MnF3 (space group Pm-3m), spins alternating (001) planes by OFR2 => DOS within ~0.4 eV of E_F 0.210 states/eV per atom, maximum site-projected spin moment 3.681 Bohr magnetons [measured: MnF3 (monoclinic, C2/c): ordered moment 4 μB (for Mn, neutron diffraction)]
AgBiTe2 (silver bismuth telluride) (space group P4/mmm, #123) by MS0 => DOS within ~0.4 eV of E_F 0.462 states/eV per atom, structural energy difference relative to the R-3m form 97.34 meV atom⁻¹
RhCo3Ni (space group Imm2) by HLE17 => DOS within ~0.4 eV of E_F 1.105 states/eV per atom, maximum site-projected spin moment 1.843 Bohr magnetons
Ni4ZrHf2P4 (space group I-42m, #121) by DFT-r2SCAN => DOS within ~0.4 eV of E_F 0.424 states/eV per atom
Nb3TiSe8 (space group P-3m1, #164) by HSE06+D3(BJ) => DOS within ~0.4 eV of E_F 0.376 states/eV per atom
Sc9Al3N2 (space group P-3m1) by SCAN => DOS within ~0.4 eV of E_F 0.767 states/eV per atom
Ti2MoWAg6Al6 (space group Fmmm) by DFT (LDA) => DOS within ~0.4 eV of E_F 0.706 states/eV per atom
As8Te3 (space group R-3m, #166), at a pressure of 1 GPa by r2SCAN+D3(BJ) (remark: doubtful: the k-mesh, or the interpolation on it, may be too coarse) => DOS within ~0.4 eV of E_F 0.200 states/eV per atom
Zr3Al4C6 (space group R-3m, #166) by DFT-r2SCAN => DOS within ~0.4 eV of E_F 0.152 states/eV per atom
AlIrNbLi (space group P4222, #93) by optPBE-vdW => DOS within ~0.4 eV of E_F 0.531 states/eV per atom, total-energy difference E − E(ordered F-43m) 350.3 meV atom⁻¹
PtPdLaGe2 (space group F222, #22), F222 ordering by DFT-r2SCAN => DOS within ~0.4 eV of E_F 0.573 states/eV per atom
In2Co2Ir2FeMn (space group P-4m2, #115), P-4m2-ordered, unlike-pair fraction 67% by DFT-PBEsol => DOS within ~0.4 eV of E_F 0.717 states/eV per atom, spin polarization near the Fermi level 0.31 %, maximum site-projected spin moment 3.404 Bohr magnetons, E_rel (reference: P-4m2 ordering, 100% unlike pairs) 56.07 meV atom⁻¹